First-principles data

When an O atom (bonded to 5 In at 2.12 to 2.62 Å) in non-crystalline In-Zn oxide of metal composition In:Zn = 5:1 (defect-free, quenched sample 4) is calculated with LAK on r2SCAN geometries (remark: such values missed their lab check; a learned potential made the glass), the C_Q(¹⁷O) is 3.55 MHz.
When a surface Pt atom (bonded to 9 Pt, and to Cl of the adsorbate; level with the adsorbate-free surface's top heavy atom; one of 3 alike) beside the adsorbed product of the step TiCl4 → TiCl3* + Cl* on Pt(111) (clean surface) (coverage 0.94 per nm²) is calculated with r2SCAN+rVV10 (remark: the program warned about the relaxation's electronic state; the product may have lower forms), the minimum bond distance r_min(Pt–Pt) is 2.68 Å, the d_max(Pt–Pt) is 3.00 Å and the bond length between surface Pt and adsorbate Cl is 2.48 Å.
When the aqueous cleavage of the Si-O bond of Si(OSiH3)F2-OSiH3 (a cluster model of SiO2) by acid hydrolysis with H3O⁺ (no further explicit waters, etchant at 1 mol/L, associative path) is calculated with LC-ωPBE-D3(BJ)/SMD//B3LYP-D4 (remark: this method missed its lab check; with so few waters the barrier may be far off), the overall free-energy barrier ΔG‡ (25 °C, largest climb from the reactants or any earlier minimum) is 105.5 kJ/mol and the log10(k_Eyring/s⁻¹) per bond at 25 °C with 1 mol/L etchant is -5.7.
When the reaction Ta(NMe2)5 → Ta(NMe2)4* + NMe2* (dissociative adsorption) on bare wz-ZnO(10-10) surface (1.34 nm² cell) is calculated with RPBE//r2SCAN+rVV10 (remark: not checked against measurements), the adsorption energy prior to reaction, negative for binding is 1.14 eV and the reaction energy from separated reactants to product is 0.35 eV.
When an H-occupied O vacancy in amorphous In-Ti oxide with In:Ti = 5:1 (mean over sites) is calculated with HISS (remark: a learned potential made the glass; not checked against measurements), the energy change per H on filling the vacancy from H2 gas (negative if energy is released), charge state 0 when empty and +1 when filled, E_F = E_C is -0.32 eV and the energy change per H on filling the vacancy from H2 gas (negative if energy is released), charge state +2 when empty and +1 when filled, E_F = E_C is -0.77 eV.
We ran rev-vdW-DF2 on Mo(CO)2 adsorbed on Mo(110) precovered with 11.6 C per nm² (1.12 nm² cell) (remark: the surface itself rearranges; the layer rearranges into a lower form than its reference; the layer has a lower arrangement that the search missed; the search may have missed a lower arrangement of the layer; may include a further rebuilding of the surface) and found that its minimum Mo(ads)-Mo(surf) bond distance is 2.63 Å, its minimum adsorbate–surface C–Mo distance is 1.94 Å, its minimum adsorbate–surface O–Mo distance is 2.04 Å, its r_max(Mo–C), adsorbate-internal bonds is 2.22 Å, its molybdenum–oxygen bond length in the adsorbate is 2.22 Å and its r_max(C–O), adsorbate-internal bonds is 1.33 Å.
We ran rev-vdW-DF2 on the band of the umbrella of CH3 bonded to Si (3 modes per cell) at the reacting site before the step O-SiMe3* + ZnEt2 → O-ZnEt* + SiMe3Et (earlier: SiMe3(NMe2) binds at O-H and loses NMe2 as HNMe2) on (101) surface of α-cristobalite SiO2 with 4.9 Q³ silanols/nm² (1.6 nm² cell) (remark: not checked against measurements) and found that its IR band intensity per simulation cell (electric field along the surface normal) is 16 km/mol.
We ran r2SCAN with semicore states on a Ga atom (bonded to 6 O at 1.97 to 2.20 Å) in non-crystalline Ga-Zn oxide of metal composition Ga:Zn = 5:1 (defect-free, quenched sample 3) (remark: such values missed their lab check; a learned potential made the glass) and found that its ⁷¹Ga NMR quadrupolar coupling parameter C_Q is -9.1 MHz.
We ran r2SCAN+rVV10 on the reaction PH3(g) → PH2* + H* (dissociative adsorption; PH2 goes to the Al atom and H to the N atom) at two bonded surface atoms (bare Al and bare N) on clean (10-10) AlN (1.23 nm² cell) and found that its new P-Al bond length in the product is 2.44 Å and its new H-N bond length in the product is 1.02 Å.
When N(P)-Si(Ga) in 3C-GaP (charge 0, spin 1/2, about Cs symmetry, nucleus: Ga with 1 N at 2.12 Å and 3 P at 2.39 to 2.41 Å, 3.29 Å from the atom with the most spin) is calculated with DD-PBE0 on HSE06 geometries (remark: probably depends on the cell's size; rough, as it's sensitive to the k-mesh; the isotropic part lacks core polarization), the gallium-69 contact hyperfine constant is 197 MHz and the b(⁶⁹Ga) (axial hf term, A∥ = a + 2b) is 7.82 MHz.
We ran ωB97M-V/C-PCM//B3LYP-D4 on the aqueous cleavage of the Si-O bond of Si(OSiH3)(OH)F-OSiH3 (a cluster model of SiO2) by F⁻ with NH4⁺ (3 further explicit waters, etchant at 1 mol/L, its parts already together, associative path) (remark: this method missed its lab check; in ωB97M-V/SMD it lies below a neighboring minimum, so is no barrier from that side) and found that its free energy of the Si–F bond-forming transition state TS1 relative to the isolated reactants at 25 °C is 25.8 kJ/mol and its relative Gibbs energy of TS2 (2 H transfers, 25 °C, separated reactants = 0) is 55.4 kJ/mol.
When AlH(CH3)2* → AlH(CH3)* + CH3* on the (110) face of IrAl, Al/Ir-terminated, with 7.8 Cl nm⁻² preadsorbed (1.02 nm² cell) is calculated with RPBE//rev-vdW-DF2 (remark: the layer rearranges into a higher form than its reference, and a lower one may exist; the saddle has no imaginary mode on a rigid slab; the surface itself rearranges; the barrier may be too low, as DFT didn't follow the whole path), the reverse E_a relative to isolated adsorbed products is 1.07 eV.
We ran ωB97M-V/C-PCM//B3LYP-D4 with no outer waters on the substitution step from [TeO(OH)2(H2O)] + C2H5NO2 to [TeO(C2H5NO2)(OH)2] + H2O in water (ligand, in any protonation state: glycinate) (remark: not checked against measurements, and ωB97M-V/SMD's mean absolute error on binding constants is 9.3 log units) and found that its log K at 25 °C is 4.6.
When gaseous TiCl3(Me-amd) (name: trichloro(N,N'-dimethylacetamidinato)titanium) is calculated with PBE0-D3(BJ)//ωB97X-D3(BJ) (remark: not checked against measurements), the ionisation energy (vertical) is 8.57 eV, the adiabatic ionisation potential (AIP) is 8.02 eV, the vertical electron affinity is 1.57 eV, the EA_ad is 2.06 eV and the vertical detachment energy of the anion is 2.53 eV.
We ran r2SCAN on HSE06 geometries on a Si-on-C antisite complexed with Si-site vanadium in 4H-SiC (4H polytype, charge 0, spin 1/2, on the quasi-cubic site of C and the quasi-cubic site of Si, about C1 symmetry, nucleus: Si with 4 C at 1.86 to 1.94 Å, 2.68 Å from the atom with the most spin) and found that its spin-up minus spin-down electron count in the atom's Voronoi cell is 0.016 electrons.
We ran rev-vdW-DF2//r2SCAN+rVV10 on initially bare MgO(100), after adsorbing 8.5 HBr per nm² (1.41 nm² cell) (remark: a rebuilt layer, which a real surface needn't reach) and found that its vacuum potential energy step change from the unmodified surface, relative to the deep-slab potential is 1.97 eV.
We ran optB88-vdW//rev-vdW-DF2 on the reaction SiH2Cl2* → SiH2Cl* + Cl* on Si-terminated NbSi2(10-12) precovered with 16.3 F per nm² (1.53 nm² cell) (remark: the same calculation in rev-vdW-DF2 missed its lab check on clean surfaces' barriers; the layer has a lower arrangement that the search missed; the barrier may be far too high, as the path may not begin at the reactant's lowest pose; the surface itself rearranges; counts from the reactant's rearranged layer; the top may be too high, as its layer is in a higher form than the reactant's; may include a further rebuilding of the surface) and found that its transition-state energy referenced to the vapor-phase reactant is 4.88 eV.
When one impact of a neutral 5 eV F atom on Si(100)-(2×1), with one Br on each dimer atom (incident along the normal, aimed at a point 0.1 Å from the highest Si atom, on a line that passes 0.77 Å from Br 2.1 Å above the top and 0.10 Å from Si at the top, slab at 0 K, depths below the host's highest atom, negative above it) is calculated with r2SCAN molecular dynamics (remark: one trajectory, not a mean), the slab kinetic energy at 1.2 fs is 0.00 eV, the slab kinetic energy at 9.7 fs is 0.00 eV, the slab kinetic energy at 18 fs is 0.01 eV, the slab kinetic energy at 26.5 fs is 0.03 eV, the slab kinetic energy at 31.2 fs is 0.41 eV and the slab kinetic energy at 40.4 fs is 1.95 eV.
When Ta(Hf)-V(Zr) in ordered Hf0.5Zr0.5O2 (No. 7) (an ordered alloy, in its lowest form at each charge) is calculated with DD-r2SCAN (remark: its two charges lie on unlike sites or axes; not checked against measurements), the (3-/4-) CTL above the VBM is 5.56 eV, the ∂(ε(-3/-4) − E_VBM)/∂P is 17 meV/GPa and the d[E_C − ε(-3/-4)]/dP is -4 meV/GPa.
When a Ga atom (bonded to 4 O; 3.21 Å from the defect) at interstitial H (charge +1; as a hydroxyl; nearest metals Zn at 2.6 Å, In at 2.6 Å, In at 2.7 Å, Zn at 2.9 Å and Ga at 3.2 Å) in a-InGaZnO4 model prepared by cooling at 270 K/ps is calculated with r2SCAN meta-GGA (remark: not checked against measurements; a learned potential made the glass; includes a lasting rearrangement of the glass; without the cell's charged background, about 0.2 eV higher per unit of positive charge; with the core hole its sign may differ), the Ga 1s BE shift (initial state only) vs. mean Ga BE of the defect-free film is 0.29 eV and the Ga 1s BE shift (initial state only, same atom, defective minus pristine) is 0.06 eV.
When the reaction Al(CH3CH(CH2)CH3)3* → Al(CH3CH(CH2)CH3)2* + CH3CH(CH2)CH3* on Al/Sc-terminated Al3Sc(111) precovered with 2.5 CH3CH(CH2)CH3 per nm² (2.03 nm² cell) is calculated with harmonic transition-state theory on rev-vdW-DF2 (remark: this method missed its lab check on clean surfaces' barriers; any barrier to entering the layer is left out; may be too fast, as any rise to the separated fragments isn't counted), the log10 of the reactive sticking probability at 300 °C, assuming no blocking by the layer is -1.3.
We ran LAK on r2SCAN geometries on an O atom (bonded to 4 In at 2.08 to 2.28 Å) (the lower in coupling of 2 such) in amorphous In2O3 (defect-free, quenched sample 7) (remark: such values missed their lab check; a learned potential made the glass; the sign means little, as η is near 1) and found that its C_Q(¹⁷O) is -1.96 MHz.
We ran HSE06 hybrid DFT on Ru(Si) in zircon (ZrSiO4) (with the pure elements as reservoirs) (remark: a hybrid suits this metal reservoir poorly; not checked against measurements) and found that its midgap formation energy is 8.43 eV, its stable charge state q at midgap E_F is 0.00 e, its E_f(q = +2, E_F = E_VBM) is 4.68 eV, its E_f(q = +1, E_F = E_VBM) is 6.01 eV, its E_f(q = 0, E_F = E_VBM) is 8.43 eV and its E_f(q = -1, E_F = E_VBM) is 12.10 eV.
When gaseous WF6(thf) (name: hexafluoro(tetrahydrofuran)tungsten) is calculated with ωB97M-V without VV10//ωB97X-D3(BJ) (remark: not checked against measurements), the mean electronic polarisability at zero frequency is 14.5 Å³.
When a Zn atom (neighbours O at 1.93, 1.96, 2.02 and 2.07 Å; nearest metal Zn at 3.00 Å; 3.52 Å from the defect) at interstitial H (charge +1; as a hydroxyl; nearest metals Zn at 2.4 Å, Ga at 2.4 Å, In at 2.4 Å, In at 2.5 Å and Zn at 2.6 Å) in amorphous multicomponent oxide with In, Ga and Zn cations in a mole ratio of 5:1:3 is calculated with r2SCAN meta-GGA (remark: not checked against measurements; a learned potential made the glass; without the cell's charged background, about 0.2 eV higher per unit of positive charge; with the core hole its sign may differ), the Zn 1s BE shift (initial state only) vs. mean Zn BE of the defect-free film is 0.20 eV and the Zn 1s BE shift (initial state only, same atom, defective minus pristine) is 0.41 eV.
When a Si dangling bond (backed by two Si and one Ge, a centre of the Pb family) near the interface of SiO2 on Si0.5Ge0.5(001) strained to Si (0.9 Å into the Si0.5Ge0.5 from interface 1, total charge -1, reaction: Si-H + H in a bond of the channel → bare Si + H2) is calculated with HISS (remark: one path at one site in one model; the bonds that change differ from those named; the products have a lower arrangement; the same calculation in HSE06 missed its lab check), the energy of the final state relative to the neutral dangling bond alone, H2 in the gas and an electron at the conduction edge of Si0.5Ge0.5 is -0.13 eV.
We ran r2SCAN+rVV10 on a Ta atom (bonded to 5 N, and to As of the surface) of intact adsorbed Ta(NMe2)5 on clean GaAs(110) slab (coverage 0.74 per nm²) and found that its shortest Ta-N bond distance is 1.99 Å, its largest bonded Ta–N distance is 2.38 Å, its Ta(adsorbate)-As(surface) bond distance is 2.99 Å and its z coordinate relative to the highest non-hydrogen atom of the slab without adsorbate is 2.8 Å.
We ran r2SCAN on HSE06 geometries on Sc(Zr)-Ta(Zr) in baddeleyite (ZrO2) (charge +1, spin 1/2, about C1 symmetry, nucleus: Ta with 7 O at 1.94 to 2.22 Å, part of the defect, 4.83 Å from the atom with the most spin) and found that its spin-up minus spin-down electron count in the atom's Voronoi cell is 0.000 electrons.
When Al(CH3)2(Cp)(ads) → Al(CH3)2(ads) + Cp(ads) on RuAl(110) with Al/Ru termination is calculated with rev-vdW-DF2 (remark: further bonds break past the saddle), the r(Al···C) of the scissile bond in the transition structure is 2.75 Å, the transition-state imaginary-mode wavenumber with immobile slab atoms, sign dropped is 182 cm⁻¹, the net Bader charge of the adsorbate at the transition state is -0.20 e and the zero-point energy correction to the forward activation energy is -0.03 eV.
We ran HSE06-D3(BJ)//r2SCAN+rVV10 on the ligand transfer F* + AlH(CH3)2 → H* + AlF(CH3)2, which hands H to a top Zr atom (originally bonded to 6 F) on β-ZrF4 (-111) facet (1.80 nm² cell) (remark: not checked against measurements) and found that its pre-reaction adsorption energy, negative for a bound state is -1.55 eV, its reaction energy at infinite separation of both reactants and products is 0.52 eV, its ΔE_rxn (separated reactants → adsorbed products, before desorption) is -1.13 eV, its ΔE_des of the gaseous product is 1.66 eV and its ΔE (separated reactants → separated products, most stable surface structure found) is 0.34 eV.
We ran rev-vdW-DF2 on an ordered monolayer of the thiol C12H26S (R-SH → RS* + ½ H2, R = dodecyl) on bare Co(0001) (3.81 molecules per nm², 1 per cell) (remark: this kind of calculation missed its lab check; such changes were mostly too negative) and found that its Φ_coated − Φ_uncoated is -1.79 eV.
We ran rev-vdW-DF2//r2SCAN+rVV10 on the reaction ZrBr3* + F* → ZrFBr3(g) at the added Zr atom (originally bonded to 6 F) on β-ZrF4(100) with one extra ZrF4 unit (1.54 nm² cell) (remark: not checked against measurements; a state may be metastable) and found that its energy to desorb the etch product is 1.16 eV.